DFT results

- 3-atom Co nucleus on H-terminated Si(111) (1 H per top Si), lowest-energy motif found, surface reactions not excluded: r²SCAN+rVV10 (remark: this method missed its lab check; an atom lies within the surface; includes the cost of raising sunken adatoms to the surface; it reacts with the surface, and a lower structure may well be missing) island binding energy per atom with respect to well-separated adatoms (> 0 if bound) 0.30 eV
- a 5-atom Cu cluster on TiN(111), with a full layer of NH in the places of the next N, lowest form found, unreacted with the surface: r²SCAN+rVV10 (remark: this method missed its lab check; an idealized termination) island binding energy per atom with respect to well-separated adatoms (> 0 if bound) 0.43 eV, energy to remove one atom from the cluster as an isolated adatom 0.81 eV, formation energy per atom with respect to bulk metal 1.63 eV, binding energy per atom relative to free atoms (positive = bound) 2.51 eV, energy cost of dividing into two surface-bound clusters with 3 and 2 atoms 1.00 eV
- 4-atom Co cluster on single-layer hexagonal BN, lowest total energy among the structures sampled, no cluster-surface reaction: HSE06+D3(BJ)//r²SCAN+rVV10 (remark: the same calculation in r2SCAN+rVV10 missed its lab check) island binding energy per atom with respect to well-separated adatoms (> 0 if bound) 1.14 eV, binding energy per atom relative to free atoms (positive = bound) 1.31 eV, energy cost of dividing into two surface-bound clusters with 2 and 2 atoms 1.12 eV
- cluster of 5 Ta atoms on the clean (100) surface of distorted cubic TaN, lowest total energy among the structures sampled, no cluster-surface reaction: DFT-PBEsol (remark: the same calculation in r2SCAN+rVV10 missed its lab check; rests on an intact structure that is metastable against reacting with the surface; a soft, vacancy-free slab, unlike the real crystal) island binding energy per atom with respect to well-separated adatoms (> 0 if bound) 1.73 eV, energy to remove one atom from the cluster as an isolated adatom 1.66 eV, formation energy per atom with respect to bulk metal 1.46 eV, binding energy per atom relative to free atoms (positive = bound) 7.47 eV, energy cost of dividing into two surface-bound clusters with 3 and 2 atoms 2.63 eV
- Ag_5 on α-cristobalite SiO2(101) with 4.9 F/nm², lowest total energy among the structures sampled, no cluster-surface reaction: r²SCAN+rVV10 (remark: this method missed its lab check; the program warned about an electronic state) island binding energy per atom with respect to well-separated adatoms (> 0 if bound) 1.30 eV, energy to remove one atom from the cluster as an isolated adatom 1.68 eV, formation energy per atom with respect to bulk metal 1.63 eV, binding energy per atom relative to free atoms (positive = bound) 1.54 eV, energy cost of dividing into two surface-bound clusters with 3 and 2 atoms 1.98 eV
- a 6-atom W cluster on Cu(111), lowest form found, unreacted with the surface: RPBE (remark: the same calculation in r2SCAN+rVV10 missed its lab check; a larger cell may hold a lower, longer shape; rests on an intact structure that is metastable against reacting with the surface) island binding energy per atom with respect to well-separated adatoms (> 0 if bound) 2.78 eV, energy to remove one atom from the cluster as an isolated adatom 3.51 eV, formation energy per atom with respect to bulk metal 2.25 eV, binding energy per atom relative to free atoms (positive = bound) 5.40 eV, energy cost of dividing into two surface-bound clusters with 4 and 2 atoms 3.53 eV, energy cost of dividing into two surface-bound clusters with 3 and 3 atoms 2.86 eV
- Ag_2 on clean GaN(10-10), lowest total energy among the structures sampled, no cluster-surface reaction: rev-vdW-DF2 (remark: the same calculation in r2SCAN+rVV10 missed its lab check) island binding energy per atom with respect to well-separated adatoms (> 0 if bound) 0.51 eV, energy to remove one atom from the cluster as an isolated adatom 1.02 eV, formation energy per atom with respect to bulk metal 0.80 eV, binding energy per atom relative to free atoms (positive = bound) 1.97 eV
- 4-atom Pd cluster on the Mo(110) surface, lowest total energy among the structures sampled, no cluster-surface reaction: RPBE (remark: the same calculation in r2SCAN+rVV10 missed its lab check) island binding energy per atom with respect to well-separated adatoms (> 0 if bound) 0.05 eV, energy to remove one atom from the cluster as an isolated adatom 0.09 eV, binding energy per atom relative to free atoms (positive = bound) 3.82 eV, energy cost of dividing into two surface-bound clusters with 2 and 2 atoms 0.14 eV
- Au_6 cluster adsorbed on a freestanding MoS2 monolayer with a top-side S vacancy concentration of 1/16, lowest total energy among the structures sampled, no cluster-surface reaction: HSE06+D3(BJ)//r²SCAN+rVV10 (remark: the same calculation in r2SCAN+rVV10 missed its lab check; each separated part has a vacancy of its own) island binding energy per atom with respect to well-separated adatoms (> 0 if bound) -0.81 eV, energy cost of dividing into two surface-bound clusters with 4 and 2 atoms -0.26 eV
- In_3 on clean ZrN(100), lowest total energy among the structures sampled, no cluster-surface reaction: RPBE (remark: the same calculation in r2SCAN+rVV10 missed its lab check) island binding energy per atom with respect to well-separated adatoms (> 0 if bound) 0.29 eV, energy to remove one atom from the cluster as an isolated adatom 0.31 eV, binding energy per atom relative to free atoms (positive = bound) 1.90 eV
- 3-atom molybdenum cluster on oxygen-covered Ru(0001) (1/4 monolayer, hcp hollows, 2×2), lowest total energy among the structures sampled, no cluster-surface reaction: RPBE (remark: the same calculation in r2SCAN+rVV10 missed its lab check; rests on an intact structure that is metastable against reacting with the surface) island binding energy per atom with respect to well-separated adatoms (> 0 if bound) 0.71 eV, energy to remove one atom from the cluster as an isolated adatom 1.14 eV, formation energy per atom with respect to bulk metal 1.54 eV, binding energy per atom relative to free atoms (positive = bound) 4.11 eV
- 4-atom nickel cluster supported on hydroxylated α-Al2O3(0001) bearing 15.3 bridging OH per square nanometre, lowest total energy among the structures sampled, no cluster-surface reaction: DFT-PBEsol (remark: the same calculation in r2SCAN+rVV10 missed its lab check; may include a change of the surface itself; a cluster changed between flat and heaped in this method; the flat form isn't level) island binding energy per atom with respect to well-separated adatoms (> 0 if bound) 1.54 eV, energy to remove one atom from the cluster as an isolated adatom 2.43 eV, formation energy per atom with respect to bulk metal 2.43 eV, binding energy per atom relative to free atoms (positive = bound) 3.03 eV, energy cost of dividing into two surface-bound clusters with 2 and 2 atoms 2.51 eV
- 2-atom Mo cluster on the β-Si3N4(10-10) surface terminated by 4.5 NH2 and 4.5 NH per nm², lowest total energy among the structures sampled, no cluster-surface reaction: HSE06+D3(BJ)//r²SCAN+rVV10 (remark: the same calculation in r2SCAN+rVV10 missed its lab check; may include a change of the surface itself; rests on an intact structure that is metastable against reacting with the surface) island binding energy per atom with respect to well-separated adatoms (> 0 if bound) 1.37 eV, energy to remove one atom from the cluster as an isolated adatom 2.74 eV